Calculated properties

crystal & system & method & remark & result \\
\hline
copper–iodine neutral-atom pair in isolation & lowest electronic state found, the interaction energy over the bare nuclei's repulsion & scalar-relativistic r²SCAN & not checked against measurements & Coulomb screening factor for atoms 0.7 Å apart 0.0227; Coulomb screening factor for atoms 0.8 Å apart 0.0157; Coulomb screening factor for atoms 0.9 Å apart 0.0107; Coulomb screening factor for atoms 1 Å apart 0.00717; Coulomb screening factor for atoms 1.1 Å apart 0.00483; Coulomb screening factor for atoms 1.2 Å apart 0.00326 \\
dimerized Si(100) (2×1) with a monolayer of H, one on each dimer atom & N atom (in C9H17HfN2; bonded to 2 C and Hf; one of 2 alike) of the adsorbed product of the step Si-H* + HfCp(NMe2)3 → Si-Hf(C5H5)(NMe2)2* + HNMe2, coverage 0.85 per nm² & r²SCAN ΔSCF on r²SCAN+rVV10 geometries & its lab check passed, but had no case like this; the product may have lower forms & BE(N 1s) relative to E_vac of the surface prior to adsorption (single-line experimental calibration) 402.76 eV \\
vitreous HfO2 & one Ne atom, at one cell's bottleneck, in a ring of 4 Hf and 4 O atoms, centred 1.37 Å from the nearest atom of the undisturbed glass, closest contact Ne to O 2.12 Å & transition-state theory on r²SCAN+rVV10 & not checked against measurements; a learned potential made the glass; bonds of the glass change; uncertain by an order of magnitude or more; a real film may be far more permeable & log10(P in mol/m/s/Pa) for the given cell, dilute-gas regime, 25 °C -77.0; log10(P in mol/m/s/Pa) for the given cell, dilute-gas regime, 200 °C -53.8; log10(P in mol/m/s/Pa) for the given cell, dilute-gas regime, 400 °C -42.0 \\
Br-adsorbed Ru(0001) (θ = 15.9 Br/nm², initially adsorbate-free surface) & 0.76 nm² cell & r²SCAN+rVV10 & a rebuilt layer, which a real surface needn't reach; this method missed its lab check on level shifts & work function (WF) 6.29 eV; work function shift with respect to the unmodified surface 1.21 eV \\